HSEsol run on CrB-type tantalum monoboride, (001)-plane biaxial strain: +0.8% finished: near-Fermi-level density of states (DOS, window half-width ≈ 0.2 eV) = 0.189 states/eV per atom, average vF = 7.323 10⁵ m/s, elastic strain energy = 2.869 meV per atom, average in-plane normal stress (+ tensile, − compressive) = 5.154 GPa
DFT (LDA) run on rhombohedral Sc2S2Te in R3m finished: near-Fermi-level density of states (DOS, window half-width ≈ 0.2 eV) = 0.261 states/eV per atom
DFT (r2SCAN) run on tetragonal Si2Al in P4/mmm finished: near-Fermi-level density of states (DOS, window half-width ≈ 0.2 eV) = 0.372 states/eV per atom, average vF = 10.55 10⁵ m/s, unscreened plasma energy averaged over polarisation directions = 10.85 eV, in-plane Drude plasma frequency = 10.97 eV, intraband plasma energy for polarisation parallel to the c axis = 10.62 eV, direction-averaged ρλ = 5.886 10⁻¹⁶ Ω m²
MS0 run on HfRu2Si2 in I4/mmm finished: near-Fermi-level density of states (DOS, window half-width ≈ 0.2 eV) = 0.294 states/eV per atom
hybrid DFT (HSE06) run on cubic Y6AlSnC2 in Fm-3m finished: near-Fermi-level density of states (DOS, window half-width ≈ 0.2 eV) = 0.251 states/eV per atom, GH = 72.66 GPa, aggregate Young's modulus Y (VRH) = 170.4 GPa, c11 = 194.4 GPa, c12 = 32.84 GPa, c44 = 67.71 GPa
rVV10 run on hexagonal Ta4Ti3 in P6/mmm finished: near-Fermi-level density of states (DOS, window half-width ≈ 0.2 eV) = 1.708 states/eV per atom
DFT (PBEsol) run on cubic MgLa3N in Pm-3m finished: near-Fermi-level density of states (DOS, window half-width ≈ 0.2 eV) = 0.886 states/eV per atom, GH = 36.38 GPa, aggregate Young's modulus Y (VRH) = 91.15 GPa, c11 = 117.7 GPa, c12 = 33.29 GPa, c44 = 32.94 GPa
DFT (PBEsol) run on LaPtAsO in P4/nmm finished: near-Fermi-level density of states (DOS, window half-width ≈ 0.2 eV) = 0.397 states/eV per atom
hybrid DFT (HSE06) run on CaMn2Sn2 in I4/mmm finished: near-Fermi-level density of states (DOS, window half-width ≈ 0.2 eV) = 0.214 states/eV per atom, GH = 24.28 GPa, aggregate Young's modulus Y (VRH) = 62.54 GPa, largest atomic spin magnetic moment = 4.452 μB, Poisson's ratio (Voigt–Reuss–Hill average) = 0.288, isotropic aggregate VP = 3.966 km s⁻¹
SOGGA run on WSTe in P-3m1 finished: near-Fermi-level density of states (DOS, window half-width ≈ 0.2 eV) = 0.325 states/eV per atom
DFT (LDA) run on MoSi2-type Au2Al, +3% biaxial strain parallel to (110), zero out-of-plane strain finished: near-Fermi-level density of states (DOS, window half-width ≈ 0.2 eV) = 0.234 states/eV per atom, average vF = 11.70 10⁵ m/s, elastic strain energy = 29.35 meV per atom, average in-plane normal stress (+ tensile, − compressive) = 8.924 GPa
hybrid DFT (HSE06) run on tetragonal WPtRu in P4/nmm finished: near-Fermi-level density of states (DOS, window half-width ≈ 0.2 eV) = 0.441 states/eV per atom
DFT (r2SCAN) run on trigonal dititanium carbide in P-31m, with the lattice vectors of W2C finished: near-Fermi-level density of states (DOS, window half-width ≈ 0.2 eV) = 1.022 states/eV per atom
r2SCAN+D3(BJ) run on Sb2B3P4As in R3m finished: near-Fermi-level density of states (DOS, window half-width ≈ 0.2 eV) = 0.258 states/eV per atom
DFT (r2SCAN) run on trigonal SnSiC in P-3m1 finished: near-Fermi-level density of states (DOS, window half-width ≈ 0.2 eV) = 0.077 states/eV per atom, GH = 64.55 GPa, aggregate Young's modulus Y (VRH) = 159.6 GPa, c11 = 202.4 GPa, c12 = 43.76 GPa, c13 = 42.15 GPa
DFT (PBEsol) run on tetragonal MgAu2Sn in P4/mmm finished: near-Fermi-level density of states (DOS, window half-width ≈ 0.2 eV) = 0.318 states/eV per atom, c11 = 126.3 GPa, c12 = 61.03 GPa, c13 = 91.51 GPa, c33 = 129.1 GPa, c44 = 18.78 GPa
rev-vdW-DF2 run on monoclinic Ag3BiSe4 in C2/m finished: near-Fermi-level density of states (DOS, window half-width ≈ 0.2 eV) = 0.388 states/eV per atom
DFT (r2SCAN) run on tetragonal Hf2Ru in P4/mmm finished: near-Fermi-level density of states (DOS, window half-width ≈ 0.2 eV) = 0.655 states/eV per atom
rSCAN run on tetragonal ordered Hf0.5Ti0.5Ru in P4/mmm, with the lattice vectors of HfRu2In finished: near-Fermi-level density of states (DOS, window half-width ≈ 0.2 eV) = 0.223 states/eV per atom, average vF = 6.408 10⁵ m/s
DFT (LDA) run on tetragonal Hf2RuCu in P4/mmm finished: near-Fermi-level density of states (DOS, window half-width ≈ 0.2 eV) = 0.685 states/eV per atom, average vF = 3.595 10⁵ m/s
DFT (r2SCAN) run on hexagonal TiAg3 in P63/mmc, (0001)-plane biaxial strain: -2% finished: near-Fermi-level density of states (DOS, window half-width ≈ 0.2 eV) = 0.747 states/eV per atom, spin polarisation near the Fermi level = 41.23 %, largest atomic spin magnetic moment = 1.237 μB
hybrid DFT (HSE06) run on BaVNiP2 in I-4m2, +1.6% biaxial strain in the (110) plane finished: near-Fermi-level density of states (DOS, window half-width ≈ 0.2 eV) = 0.174 states/eV per atom, spin polarisation near the Fermi level = 50.78 %, largest atomic spin magnetic moment = 1.641 μB
DFT (r2SCAN) run on rhombohedral Nb2TaVC4 in R-3m finished: near-Fermi-level density of states (DOS, window half-width ≈ 0.2 eV) = 0.404 states/eV per atom
DFT (r2SCAN) run on tetragonal HfPt2Si2 in I4/mmm finished: near-Fermi-level density of states (DOS, window half-width ≈ 0.2 eV) = 0.547 states/eV per atom
vdW-DF2 run on hexagonal WCu3 in P63/mmc finished: near-Fermi-level density of states (DOS, window half-width ≈ 0.2 eV) = 0.659 states/eV per atom
hybrid DFT (HSE06) run on orthorhombic La2AlGe in Amm2 finished: near-Fermi-level density of states (DOS, window half-width ≈ 0.2 eV) = 0.740 states/eV per atom, average vF = 3.152 10⁵ m/s
hybrid DFT (HSE06) run on trigonal SrMgAg2Ga2 in P-3m1 finished: near-Fermi-level density of states (DOS, window half-width ≈ 0.2 eV) = 0.351 states/eV per atom
hybrid DFT (HSE06) run on Sn4S5 in I4/m, +1.2% biaxial strain in the (110) plane finished: near-Fermi-level density of states (DOS, window half-width ≈ 0.2 eV) = 0.357 states/eV per atom, elastic strain energy = 1.731 meV per atom, average in-plane normal stress (+ tensile, − compressive) = 0.961 GPa
hybrid DFT (HSE06) run on tetragonal Mg3TaPd4 in P4/mmm, with the lattice vectors of Mg3HfPd4 finished: near-Fermi-level density of states (DOS, window half-width ≈ 0.2 eV) = 0.471 states/eV per atom
LAK run on NbMo in Cmmm finished: near-Fermi-level density of states (DOS, window half-width ≈ 0.2 eV) = 0.717 states/eV per atom, average vF = 6.698 10⁵ m/s
DFT (r2SCAN) run on orthorhombic Hf3Ga5 in Pmmm finished: near-Fermi-level density of states (DOS, window half-width ≈ 0.2 eV) = 0.423 states/eV per atom
hybrid DFT (HSE06) run on RbKO6 in C2/m finished: near-Fermi-level density of states (DOS, window half-width ≈ 0.2 eV) = 0.867 states/eV per atom